Calculated properties

[r2SCAN + SOC] ZrH2Po (space group R3m, no. 160): valence spin splitting = 390 meV, conduction spin splitting = 63 meV
[r2SCAN+rVV10] SrYAuSe3 (space group Cmcm, no. 63): energy above hull = 50 meV/atom, cohesive energy = 4.73 eV/atom, density = 6.75 g/cm³, formation energy with spin-orbit coupling = -1.691 eV/atom
[r2SCAN] Fe3Pd4Cu (space group P4/mmm, no. 123): bulk modulus = 177 GPa
[r2SCAN] Au2Al2Sn (space group I4/mmm, no. 139): electrons per atom (filled shells, Au 5d) = 9.6, band centre from the Fermi level (filled shells, Au 5d) = -5.73 eV, electrons per atom (filled shells, Al 3p) = 2.2, band centre from the Fermi level (filled shells, Al 3p) = -4.66 eV, electrons per atom (filled shells, Sn 5s) = 1.8, band centre from the Fermi level (filled shells, Sn 5s) = -6.34 eV
[r2SCAN+rVV10] Rb3Tl2NpSe6 (space group C2/m, no. 12): theoretical band gap = 0.00 eV
[r2SCAN+rVV10] Ra2H2S (space group P-3m1): hole mass (in the ab plane) = 1.2 m_e, hole mass (along c) = 0.96 m_e
[r2SCAN] Sc5Hf3N8 (space group R-3m, no. 166): resistivity times mean free path along worst axis = 12.5 ×10⁻¹⁶ Ω m²
[r2SCAN] TaNb2W (space group P4/mmm, no. 123): unscreened plasma energy of free electrons = 8.15 eV, least unscreened plasma energy over polarisations = 7.97 eV, lowest plasmon = 11.84 eV, plasmonic quality −ε1/ε2 at 633 nm = 0.02, sunlight absorbed by an opaque piece = 34 %, daylight through a 10 nm film = 21 %
[r2SCAN] Sr2CuNiN2 (space group Pmmm): reflectance (450 nm) = 26 %, reflectance (550 nm) = 26 %, reflectance (633 nm) = 26 %, reflectance (650 nm) = 27 %
[r2SCAN] BaSr2Al6 (space group P6/mmm, no. 191): shear modulus = 29.0 GPa, Young's modulus = 70.4 GPa, Poisson ratio = 0.22, density = 2.97 g/cm³, hydrostatic bulk modulus = 40.0 GPa, universal anisotropy index = 0.25
[r2SCAN+rVV10] AuTeCl (space group P2_1/c, no. 14): electrons per atom (filled shells, Cl 3p) = 5.5, band centre from the valence band top (filled shells, Cl 3p) = -2.42 eV
[r2SCAN] ZrSi2-type hafnium digermanide: colour CIELAB (L*) = 80, colour CIELAB (a*) = 1, colour CIELAB (b*) = 3, colour CIELAB (C*) = 3
[r2SCAN] Y2Ni2Cu3 (space group C2/m, no. 12): plasma frequency = 3.98 eV, rms Fermi velocity = 4.37 ×10⁵ m/s, resistivity times mean free path = 14.5 ×10⁻¹⁶ Ω m², lowest plasma frequency = 2.69 eV, highest plasma frequency = 4.60 eV, resistivity times mean free path along best axis = 11.1 ×10⁻¹⁶ Ω m²
[r2SCAN] GdOs2CP (space group Cmcm, no. 63) (remark: metallic, and in good metals electrons carry most of the heat): bulk over shear modulus = 2.76, longitudinal sound speed = 5.09 km/s, transverse sound speed = 2.52 km/s, mean sound speed = 2.82 km/s, Debye temperature = 341 K, minimum lattice thermal conductivity = 0.93 W/(m K)
[r2SCAN+rVV10] ZrSeS2 (space group P2_1/m, no. 11): elastic constant (C11) = 91.1 GPa, elastic constant (C12) = 23.2 GPa, elastic constant (C13) = 13.5 GPa, elastic constant (C22) = 143 GPa, elastic constant (C23) = 18.4 GPa, elastic constant (C33) = 48.2 GPa
[r2SCAN+rVV10] C14H12CoN4 (space group C2/c, no. 15): mean Bader charge (Co) = 1.27 e, mean Bader charge (C) = 0.12 e, mean Bader charge (N) = -0.86 e, mean Bader charge (H) = 0.04 e
[r2SCAN] MnCoNiGa (space group F-43m): elastic constant (C11) = 252 GPa, elastic constant (C12) = 144 GPa, elastic constant (C44) = 140 GPa
[r2SCAN] RhIr8 (space group I4/mmm, no. 139): nearest neighbours (Ir–Ir) = 2.70 Å, nearest neighbours (Rh–Ir) = 2.72 Å
[r2SCAN+rVV10] CsRbAg2Br4 (space group P4/mmm, no. 123): hole mass (in the ab plane) = 0.41 m_e
[r2SCAN] Dy2Rh3Ge5 (space group Ibam, no. 72): resistivity times mean free path along worst axis = 33.8 ×10⁻¹⁶ Ω m²
[r2SCAN shifted to the HSE06 gap] Dy2SiO4Se (space group Pbcm, no. 57): refractive index at long wavelengths = 2.16, electronic permittivity = 4.69, refractive index at 589 nm = 2.24, birefringence at long wavelengths = 0.036, birefringence at 589 nm = 0.040, Abbe number = 21
[r2SCAN] Rh2Zn (space group C2/m): volume = 13.6 Å³ per atom
[r2SCAN] SrRu2AsP (space group I4mm, no. 107): permittivity at 633 nm (ε1) = 5.3, permittivity at 633 nm (ε2) = 13
[r2SCAN+rVV10] C12H18F4O6 (space group P2_12_12, no. 18): electron density of states mass = 15 m_e, effective density of conduction states at 300 K = 1.5e+21 per cm³, distance to the next conduction band = 0.00 eV, hole mass = 16 m_e, hole density of states mass = 13 m_e, effective density of valence states at 300 K = 1.2e+21 per cm³